DFT results

formula	case	functional	Ge-O distance at the transition state (a bond that the reaction forms) [Å]	Ge-H distance at the transition state (a bond that the reaction forms) [Å]	O-H distance at the transition state (a bond that the reaction breaks) [Å]	Ge-Ge distance at the transition state (a bond that the reaction breaks) [Å]	lower bound on the transition state's imaginary frequency [cm-1]
H-terminated Ge(111) (one H per surface Ge atom)	etch step (*Ge)3Ge(OH) + H2O(g) → (*Ge)2Ge(OH)2 + *GeH (H2O breaking the Ge-Ge back bond), 1.25 nm² supercell	r2SCAN+rVV10	1.89	1.72	1.26	3.40	824